CrRh4Pt4 (space group I4/mmm)
functional: r2SCAN meta-GGA
resistivity–mean free path product along the worst axis: 6.65 ×10⁻¹⁶ Ω m²
transport spin polarization P_t: 5 %